Computed values

r2SCAN+U run on FeO6TeZn2 (#1) finished: elastic constant (C45) = -2.9 GPa, elastic constant (C46) = -7.1 GPa, elastic constant (C56) = -1.9 GPa